DFT results

r2SCAN+rVV10 gives monoclinic As1 Ge1 P1 (space group No. 4) a minimum arsenic–phosphorus bond distance d_min of 2.33 angstrom and a minimum germanium–phosphorus bond distance d_min of 2.34 angstrom.
DFT (r2SCAN) gives rhombohedral Pd9 Sc2 Sr1 (space group No. 166) a shortest Pd–Pd distance of 2.59 angstrom, a minimum scandium–palladium bond distance d_min of 3.02 angstrom and a minimum strontium–palladium bond distance d_min of 3.07 angstrom.